- aqueous-phase ligand exchange [In(CH3N5)(OH)(H2O)4]²⁺ + CH2N5⁻ → [In(CH2N5)(CH3N5)(OH)(H2O)3]⁺ + H2O, ligand, in any protonation state: 5-aminotetrazolate: LC-ωPBE-D3(BJ)/SMD//B3LYP-D4 with no outer waters (remark: the same calculation in ωB97M-V/SMD missed its lab check; the method's mean absolute error on like measurements is 8.8 log units) lg K for complex formation at 25 °C 7.4
- hydroxylated HfO2 (monoclinic) (-111), 2.3 terminal + 2.3 bridging OH/nm^2, reaction O-H* + SiMe3(NMe2) → O-SiMe3* + HNMe2 (first ligand exchange), surface cell area 1.31 nm²: r2SCAN+rVV10 (remark: this method missed its lab check on barriers; other bonds change too; the barrier may be largely the molecule's release from another site) Ea from the adsorbed state 0.75 eV, apparent activation energy (TS relative to the separated reactants) -0.51 eV, barrier for the back reaction of the adsorbed products 1.00 eV, energetic span δE, max(Ej − Ei) with state j after state i, desorption included 0.75 eV
- bare Cu2O(111), reaction Cu(hfac)* + H* (on O) → Cu vacancy holding 1 H + Cu(hfac)(g) at a top Cu atom (originally bonded to 1 O), 1.24 nm² cell: rev-vdW-DF2//r2SCAN+rVV10 (remark: not checked against measurements; its electronic state is in doubt) E_des(etch product) 2.55 eV
- interstitial O in amorphous In-Ga-Zn oxide (In:Ga:Zn = 1:1:2), at a site where it rests at charge 0 as a peroxide ion, with O bonded to Zn at 1.96 Å, In at 2.16 Å, and O bonded to Zn at 2.00 Å, Zn at 2.25 Å: DFT (r2SCAN) (remark: a learned potential made the glass; not checked against measurements, and a related check on crystals missed; a single hole may be bound too weakly; one site in one model) (0/-1) charge transition level below the CBM 0.45 eV, (-1/-2) charge transition level below the CBM 0.85 eV, acceptor ionization energy (0/-1) 0.98 eV, (-1/-2) charge transition level above the VBM 0.57 eV
- low-density a-InGaZnO4 (ρ = 5.53 g/cm³), O atom (bonded to 1 In and 3 Zn; 2.75 Å from the defect) at an O vacancy holding two H (charge +2; as one H on metal and a hydroxyl; the missing O was bonded to 1 In, 1 Ga and 1 Zn; nearest metals Zn at 1.9 Å, In at 2.1 Å, Ga at 2.7 Å, Zn at 3.4 Å and Zn at 3.4 Å): LAK on r2SCAN geometries (remark: such values missed their lab check; a learned potential made the glass; the sign means little, as η is near 1) ¹⁷O NMR quadrupolar coupling parameter C_Q -1.47 MHz
- amorphous Al2O3 surface bearing 7.2 OH groups per nm², reaction O-[C3H9Si]* + Mo(MeCp)(CO)2(NO) → O-Mo(CO)2(NO)* + [C3H9Si]MeCp (Mo(MeCp)(CO)2(NO) = dicarbonyl(methylcyclopentadienyl)(nitrosyl)molybdenum) at a full inhibitor layer of (dimethylamino)trimethylsilane (bound by SiMe3(NMe2) + H* → SiC3H9* + C2H7N; 2.7 per nm²), less one molecule per cell,, A = 1.11 nm², P = 10 Pa: transition-state theory on HSE06-D3(BJ)//r2SCAN+rVV10 (remark: not checked against measurements; one patch of a glass that a learned potential made; the slab has a lower form; with estimated vibrations) log10 of the forward rate constant from the adsorbed state (s⁻¹) at 250 °C -18.9
- wz-GaN with a cation-site La concentration of 8.33%, relaxed lattice parameters and positions (zero stress), one Ga44La4N48 SQS, no configurational averaging: DFT (r2SCAN) (remark: not checked against measurements) static relative permittivity εr normal to c at constant strain 11.20, clamped static relative permittivity along the c axis 12.54
- reactant complex of the gas-phase ligand exchange Ru(Me-amd)2(CO)2 + AlH3 → RuH(Me-amd)(CO)2 + AlH2(Me-amd), singlet; Me-amd: N,N'-dimethylacetamidinate: ωB97X-D3(BJ) Al–N distance (bond formed in the reaction) 2.02 Å, Al-N Mayer bond order (bond formed by the reaction) 0.50
- gas-phase reaction SeH(NiPr2) → SeH + NiPr2: a collision-limit estimate on ωB97M(2)//PBE0-D3(BJ) (remark: not checked against measurements) upper bound on log10(k∞/s⁻¹) at 200 °C -3.5, upper bound on log10(k∞/s⁻¹) at 300 °C 0.3, upper bound on log10(k∞/s⁻¹) at 400 °C 2.9
- tetragonal (P42/nmc) ZrO2 with Ce on 12.5% of the cation sites, clamped to the polar phase's (001) plane at +2% biaxial strain, in its own lowest orientation, one quasi-random Zr28Ce4O64 cell: DFT (PBEsol) (remark: not checked against measurements; the tetragonal cell is distorted, and is tetragonal only on average) tr(ε∞)/3 5.53
- amorphous multicomponent oxide with In, Ga and Zn cations in a mole ratio of 1:2:1, O vacancy (charge +1; the missing O was bonded to 1 Ga and 3 Zn; nearest metals Zn at 1.8 Å, Zn at 1.8 Å, Zn at 2.1 Å, Ga at 2.7 Å and In at 3.5 Å): HSE06 on r2SCAN geometries (remark: not checked against measurements; a learned potential made the glass; it may ionize in a larger cell; this form is never the stable one in HSE06) rms EPR linewidth ΔB_rms (whole pattern, In, Ga and H hyperfine structure) 19.4 mT, RMS field spread σB of the whole In, Ga and H EPR hyperfine pattern about its center of gravity (largest single-nucleus contribution excluded) 14.8 mT, spin participation number divided by the number of atoms in the cell (N ≈ 170) 0.052
- thermal ALD of IrSi on Si-terminated IrSi(011) (axes b < a < c) from Ir(EtCp)(cod), then SiH3Cl, doses: 10 Pa for 2 s then 100 Pa for 10 s, with 5 s purges, cod: 1,5-cyclooctadiene: a mean-field microkinetic model on RPBE//rev-vdW-DF2 (worse than guessing on published processes) (remark: this model missed its lab check; growth from the precursor alone may be false; the model has no sink for the precursor's carbon, so any that stays limits growth; some by-products' volatility is assumed; no growth of IrSi; that may be false, as this functional puts deposition too far uphill) net Ir loading per cycle at T = 300 °C 0.00 atoms/nm², net Si loading per cycle at T = 300 °C 0.00 atoms/nm², net Ir loading per cycle at T = 400 °C 0.00 atoms/nm², net Si loading per cycle at T = 400 °C 0.00 atoms/nm²
- vacancy left by removing one Ca atom from the Ca-terminated (010) surface of CrB-type CaSi, bulk-truncated surface, most stable termination: r2SCAN + transition-state theory with r2SCAN vibrations (remark: this method missed its lab check on pure metals' adatoms; uses lower magnetic states in which it wasn't relaxed) log10 of the single-defect diffusivity transverse to [001] in cm² s⁻¹ at 300 °C -16.0, log10 surface mass diffusivity δD [cm³/s], stoichiometric crystal, across [001], 100 °C -42.9, log10 surface mass diffusivity δD [cm³/s], stoichiometric crystal, across [001], 300 °C -31.1, log10 surface mass diffusivity δD [cm³/s], stoichiometric crystal, across [001], 400 °C -27.9
- reaction Ti(CH3CH(CH2)CH3)CpCl2* + H* → TiCpCl2* + CH3CH(CH3)CH3* on Al-terminated Al3Ti(110): rev-vdW-DF2 length of the breaking Ti-C bond in the transition state 2.35 Å, C-H bond length in the transition state (forming bond) 1.58 Å, ν‡ (magnitude of the imaginary frequency, fixed slab) 901 1/cm, net Bader charge on the adsorbate in the activated complex -1.21 e, zero-point energy contribution to the forward activation barrier 0.06 eV
- amorphous multicomponent oxide with In, Ga and Zn cations in a mole ratio of 5:1:6, O atom (bonded to 3 In and 1 Ga; 3.94 Å from the defect) at interstitial H (charge +1; as a hydroxyl; nearest metals Zn at 2.2 Å, Zn at 2.5 Å, In at 2.6 Å, In at 2.7 Å and Ga at 2.9 Å): DFT (r2SCAN) (remark: such values missed their lab check; a learned potential made the glass) ¹⁷O NMR quadrupolar coupling parameter C_Q 1.90 MHz, EFG asymmetry parameter η 0.89
- the gas-phase protolysis IrF6 + HN(CH3)2 → Ir(N(CH3)2)F5 + HF: transition-state theory with Eckart tunneling on ωB97M-V//ωB97X-D3(BJ) (remark: this method missed its lab check on rates; needs a change of spin, so may be far slower; strong spin-orbit coupling is left out) log10 of the reaction probability per collision (100 °C, quartet path, high-pressure limit) -3.5, log10 of the reaction probability per collision (200 °C, quartet path, high-pressure limit) -3.4, log10 of the reaction probability per collision (300 °C, quartet path, high-pressure limit) -3.3, log10 of the reaction probability per collision (400 °C, quartet path, high-pressure limit) -3.2
- CH4(ads) on Rh(211): detailed balance with unit sticking on optB88-vdW//rev-vdW-DF2 (remark: the same calculation in rev-vdW-DF2 missed its lab check on binding energies) desorption rate constant at 200 °C, log10(k/s⁻¹) 11.1, desorption rate constant at 300 °C, log10(k/s⁻¹) 11.4, desorption rate constant at 400 °C, log10(k/s⁻¹) 11.6
- Pca2₁ Hf0.5Zr0.5O2 with 6.25% Al on cation sites, compensated by vacancies on 1.56% of O sites, (001) film, -3% biaxial strain, Hf15Zr15Al2O63 SQS cell, homogeneous polarization switching via Pbcm with O crossing the cation planes: HSE06 on r2SCAN+rVV10 geometries (remark: not checked against measurements) polarization reversal barrier 122.4 meV per formula unit
- LaRuSi3 (I4mm, no. 107), r2SCAN-relaxed structure: r2SCAN+SOC areal ballistic conductance for transport normal to the (001) plane 0.527 ×10¹⁵ S/m², areal ballistic conductance for transport normal to the (100) plane 0.392 ×10¹⁵ S/m², areal ballistic conductance for transport normal to the (110) plane 0.376 ×10¹⁵ S/m², areal ballistic conductance for transport normal to the (101) plane 0.420 ×10¹⁵ S/m², areal ballistic conductance for transport normal to the (111) plane 0.394 ×10¹⁵ S/m²
- 4H-carborundum, carbon-site lanthanum, 4H polytype, off-center La on the hexagonal C site, charge state -1, free-carrier scattering neglected, defect concentration 1×10²⁰ cm⁻³, directionally averaged: HSE06 (partly with r2SCAN force constants) + T-matrix and Boltzmann transport (remark: the same calculation in r2SCAN missed its lab check on dopants that give free carriers; the defect's scattering is probably a little low; from a small supercell, whose images affect the defect strongly) relative lowering of the 300 K lattice thermal conductivity 75 %, 1/κ_defective − 1/κ_pristine at 300 K 6.4 m K/kW
- reaction NH3* + F* → NH2* + HF* on Ir(111) precovered with 13.6 F per nm², 1.03 nm² surface supercell: harmonic transition-state theory on optB88-vdW//rev-vdW-DF2 (remark: the same calculation in rev-vdW-DF2 missed its lab check on clean surfaces' barriers; only an estimate, as no saddle converged; may be too fast, as any rise to the separated fragments isn't counted) log10(kf/s⁻¹) at 200 °C, per site at unit coverages 1.3, log10(kf/s⁻¹) at 300 °C, per site at unit coverages 3.4, log10(kf/s⁻¹) at 400 °C, per site at unit coverages 4.9
- gas-phase reaction SiCl3N(C(CH3)(NCH3))(CH3) → CH3NC(CH3)NCH2 + SiHCl3: transition-state theory on ωB97M(2)//PBE0-D3(BJ) with Lindemann falloff (remark: the same calculation in ωB97M-V missed its lab check on main-group rates) log10 k(T, p) in s⁻¹ for T = 300 °C, p = 100 Pa, bath gas N2 -11.1
- the reaction NH3* + O* → NH2* + OH* on N-terminated ε-TaN(10-11): harmonic transition-state theory on r2SCAN+rVV10//rev-vdW-DF2 (remark: the same calculation in rev-vdW-DF2 missed its lab check on barriers) log10(kf/s⁻¹) at 200 °C, per site at unit coverages 3.9, log10(kf/s⁻¹) at 300 °C, per site at unit coverages 5.3, log10(kf/s⁻¹) at 400 °C, per site at unit coverages 6.3, log10 of the reverse reaction rate per site in s⁻¹ at unit coverages and 300 °C 4.5
- solution-phase equilibrium C5H7NO4²⁻ + [Ni(H2O)6]²⁺ ⇌ [Ni(C5H7NO4)(H2O)3]⁰ + 3 H2O (solvent: water), ligand, in any protonation state: L-glutamate: LC-ωPBE-D3(BJ)/SMD//B3LYP-D4 with no outer waters (remark: the same calculation in ωB97M-V/SMD missed its lab check; the method's mean absolute error on like measurements is 8.8 log units) lg K for complex formation at 25 °C 24.1
- clean In2O3(111) surface of the bixbyite phase, reaction In(OiPr)* + iPrOH(g) → In(OiPr)2* + H* (on O) at a top In atom (originally bonded to 5 O), surface unit cell of 1.78 nm²: HSE06-D3(BJ)//r2SCAN+rVV10 (remark: not checked against measurements; a state may be metastable) reaction energy for uptake of the ligand -1.69 eV
- reaction cod* → cyclo[CH2CH2CHCHCH2CHCHCH]* + H* on Al-terminated θ-CuAl2(001), cod: 1,5-cyclooctadiene: rev-vdW-DF2 length of the breaking C-H bond in the transition state 1.57 Å, ν‡ (magnitude of the imaginary frequency, fixed slab) 682 1/cm, net Bader charge on the adsorbate in the activated complex -2.20 e, zero-point energy contribution to the forward activation barrier -0.21 eV
- (001)-(2×1) surface of Si, clean away from the reaction site, reaction C(CH3)3* → H* + CH2C(CH3)2(g) (β-hydride elimination; the group's β H atom goes to a surface Si atom that is two bonds from its site) at the two atoms of one dimer (Si-C(CH3)3 and Si-H), surface cell area 2.36 nm²: rev-vdW-DF2//r2SCAN+rVV10 (remark: not checked against measurements; a state with two lone dangling bonds may have a lower, spin-polarized form) activation barrier 1.80 eV, barrier for the back reaction of the adsorbed products 1.03 eV, energetic span δE, max(Ej − Ei) with state j after state i, desorption included 1.85 eV
- bare RuAl(110) surface, Cl atom (in Cl3MoO; bonded to Mo, and to Ru of the surface) of reacted MoOCl4 (split into Cl3MoO (on Al and Ru) and Cl (on Al and Ru)), adsorbed at a surface density of 1.00 × 10¹⁴ per cm²: r2SCAN+rVV10 (remark: other products may be lower) chlorine–molybdenum bond length 2.36 Å, r(Cl_ads–Ru_surf) 2.40 Å, height along the surface normal, measured from the adsorbate-free slab's topmost heavy atom 2.5 Å
- δ-phase ZnCl2(100), reaction Zn(acac)2* → Zn vacancy + Zn(acac)2(g) at a top Zn atom (originally bonded to 4 Cl), surface unit cell of 1.82 nm²: r2SCAN+rVV10 (remark: not checked against measurements) E_des(etch product) 1.85 eV
- carbon (Fd-3m, no. 227), substitutional copper dopant, N↑ − N↓ equivalent to 2 μB at q = +1 and 3 μB at q = 0: HISS + one-dimensional multiphonon theory with HSE06 coupling (remark: the spin is unsure; from an extrapolated curve; other routes probably dominate; such values missed their lab check badly, and real capture can be far faster) σp (direct multiphonon, 300 K, q = 0) 8.3e-22 cm²
- Sc-doped, O-deficient tetragonal HfO2 (P42/nmc) with Sc on 6.25% of cation sites and compensating vacancies on 1.56% of O sites, in-plane cell vectors of the polar phase's (111) plane scaled by -1% biaxial strain, own orientation of lowest energy, one special quasi-random Hf30Sc2O63 cell: r2SCAN+rVV10 (remark: the tetragonal cell is distorted, and is tetragonal only on average) average AIM (Bader) charge of Sc 2.12 e, average AIM (Bader) charge of Hf 2.73 e, average AIM (Bader) charge of O -1.37 e
- the reaction CH3N(CH2)CHCN(CH2)CH3* → CH3N(CH2)CCHN(CH2)CH2* + H* on Ni-terminated δ-Ni2Si(100) (axes b < a < c): rev-vdW-DF2 (remark: not checked against measurements) reaction energy relative to isolated adsorbed species, without coadsorbate interactions 0.27 eV